When Mo3Se2S4 in C2/c (temperature: 600, bands: hse06, doping: 21) is calculated with Boltzmann transport at a constant relaxation time (r2SCAN's bands fitted to HSE06's, with spin-orbit coupling), the Seebeck coefficient with 10²¹ holes per cm³ at 600 K from the bands alone is 78 μV/K, the conductivity mass with 10²¹ holes per cm³ at 600 K is 1.00 mₑ, the complexity factor with 10²¹ holes per cm³ at 600 K is 1.6, the peak power factor with holes at 600 K for 10 fs is 12.4 μW/(cm K²), the peak power factor with holes at 600 K for 10 fs along the best axis is 19.7 μW/(cm K²) and the ratio of the best axis's peak power factor with holes at 600 K to the worst axis's at that doping is 4.7.

When orthorhombic rubidium palladium sulfide Rb₂Pd₃S₄ in Fmmm (temperature: 600, bands: hse06, doping: 21) is calculated with Boltzmann transport at a constant relaxation time (r2SCAN's bands fitted to HSE06's, with spin-orbit coupling), the Seebeck coefficient with 10²¹ holes per cm³ at 600 K from the bands alone is 147 μV/K, the conductivity mass with 10²¹ holes per cm³ at 600 K is 3.84 mₑ, the complexity factor with 10²¹ holes per cm³ at 600 K is 0.7, the peak power factor with holes at 600 K for 10 fs is 16.9 μW/(cm K²), the peak power factor with holes at 600 K for 10 fs along the best axis is 25.5 μW/(cm K²) and the ratio of the best axis's peak power factor with holes at 600 K to the worst axis's at that doping is 5.4.

We ran Boltzmann transport at a constant relaxation time (r2SCAN's bands fitted to HSE06's, with spin-orbit coupling) on orthorhombic strontium palladium hydride Sr₂PdH₄ in Pnma (temperature: 600, bands: hse06, doping: 21) and found that its Seebeck coefficient with 10²¹ holes per cm³ at 600 K from the bands alone is 100 μV/K, its conductivity mass with 10²¹ holes per cm³ at 600 K is 1.80 mₑ, its complexity factor with 10²¹ holes per cm³ at 600 K is 1.0, its peak power factor with holes at 600 K for 10 fs is 18.4 μW/(cm K²), its peak power factor with holes at 600 K for 10 fs along the best axis is 24.8 μW/(cm K²) and its ratio of the best axis's peak power factor with holes at 600 K to the worst axis's at that doping is 2.1.

When cubic TiSr₂GeO₆ in Fm3̄m (temperature: 600, bands: hse06, doping: 21) is calculated with Boltzmann transport at a constant relaxation time (r2SCAN's bands fitted to HSE06's, with spin-orbit coupling), the Seebeck coefficient with 10²¹ holes per cm³ at 600 K from the bands alone is 205 μV/K, the conductivity mass with 10²¹ holes per cm³ at 600 K is 1.75 mₑ, the complexity factor with 10²¹ holes per cm³ at 600 K is 4.8, the peak power factor with holes at 600 K for 10 fs is 67.7 μW/(cm K²), the peak power factor with holes at 600 K for 10 fs along the best axis is 67.7 μW/(cm K²) and the ratio of the best axis's peak power factor with holes at 600 K to the worst axis's at that doping is 1.0.

When cubic cesium niobium nitride CsNbN₂ in Fd3̄m (temperature: 600, bands: hse06, doping: 21) is calculated with Boltzmann transport at a constant relaxation time (r2SCAN's bands fitted to HSE06's, with spin-orbit coupling), the Seebeck coefficient with 10²¹ holes per cm³ at 600 K from the bands alone is 111 μV/K, the conductivity mass with 10²¹ holes per cm³ at 600 K is 0.72 mₑ, the complexity factor with 10²¹ holes per cm³ at 600 K is 4.7, the peak power factor with holes at 600 K for 10 fs is 59.6 μW/(cm K²), the peak power factor with holes at 600 K for 10 fs along the best axis is 59.6 μW/(cm K²) and the ratio of the best axis's peak power factor with holes at 600 K to the worst axis's at that doping is 1.0.

When cubic sodium magnesium hydride Na₂MgH₄ in Fd3̄m (temperature: 600, bands: hse06, doping: 21) is calculated with Boltzmann transport at a constant relaxation time (r2SCAN's bands fitted to HSE06's, with spin-orbit coupling), the Seebeck coefficient with 10²¹ holes per cm³ at 600 K from the bands alone is 229 μV/K, the conductivity mass with 10²¹ holes per cm³ at 600 K is 1.45 mₑ, the complexity factor with 10²¹ holes per cm³ at 600 K is 8.7, the peak power factor with holes at 600 K for 10 fs is 102.0 μW/(cm K²), the peak power factor with holes at 600 K for 10 fs along the best axis is 102.0 μW/(cm K²) and the ratio of the best axis's peak power factor with holes at 600 K to the worst axis's at that doping is 1.0.

We ran Boltzmann transport at a constant relaxation time (r2SCAN's bands fitted to HSE06's, with spin-orbit coupling) on double perovskite barium indium tantalate (temperature: 600, bands: hse06, doping: 21) and found that its Seebeck coefficient with 10²¹ holes per cm³ at 600 K from the bands alone is 247 μV/K, its conductivity mass with 10²¹ holes per cm³ at 600 K is 2.15 mₑ, its complexity factor with 10²¹ holes per cm³ at 600 K is 6.1, its peak power factor with holes at 600 K for 10 fs is 80.1 μW/(cm K²), its peak power factor with holes at 600 K for 10 fs along the best axis is 80.1 μW/(cm K²) and its ratio of the best axis's peak power factor with holes at 600 K to the worst axis's at that doping is 1.0.

We ran Boltzmann transport at a constant relaxation time (r2SCAN's bands fitted to HSE06's, with spin-orbit coupling) on cubic lithium magnesium hydride Li₂MgH₄ in Fd3̄m (temperature: 600, bands: hse06, doping: 21) and found that its Seebeck coefficient with 10²¹ holes per cm³ at 600 K from the bands alone is 226 μV/K, its conductivity mass with 10²¹ holes per cm³ at 600 K is 0.81 mₑ, its complexity factor with 10²¹ holes per cm³ at 600 K is 20.2, its peak power factor with holes at 600 K for 10 fs is 178.1 μW/(cm K²), its peak power factor with holes at 600 K for 10 fs along the best axis is 178.1 μW/(cm K²) and its ratio of the best axis's peak power factor with holes at 600 K to the worst axis's at that doping is 1.0.

When rhombohedral CaSiH₆ in R3̄m (temperature: 600, doping: 21) is calculated with a constant relaxation time in r2SCAN with spin-orbit coupling, the Seebeck coefficient with 10²¹ holes per cm³ at 600 K from the bands alone is 148 μV/K.

We ran a constant relaxation time in r2SCAN with spin-orbit coupling on cubic thallium hexachlorostannate in Fm3̄m (temperature: 600, doping: 21) and found that its Seebeck coefficient with 10²¹ holes per cm³ at 600 K from the bands alone is 214 μV/K.

When cubic NbMg₃ON₃ in Pm3̄m (temperature: 600, bands: hse06, doping: 21) is calculated with Boltzmann transport at a constant relaxation time (r2SCAN's bands fitted to HSE06's, with spin-orbit coupling), the Seebeck coefficient with 10²¹ holes per cm³ at 600 K from the bands alone is 87 μV/K, the conductivity mass with 10²¹ holes per cm³ at 600 K is 0.65 mₑ, the complexity factor with 10²¹ holes per cm³ at 600 K is 3.6, the peak power factor with holes at 600 K for 10 fs is 23.1 μW/(cm K²), the peak power factor with holes at 600 K for 10 fs along the best axis is 23.1 μW/(cm K²) and the ratio of the best axis's peak power factor with holes at 600 K to the worst axis's at that doping is 1.0.